Computed values

Within RPBE, N at the Σ3 (112)[1-10] coherent twin boundary in bcc W (1.36 solute atoms/nm²) (remark: the same calculation in r2SCAN missed its lab check) is found to have a lowest segregation energy E_seg,min with respect to the most stable solute site in bulk W (negative if bound) of -1.68 eV.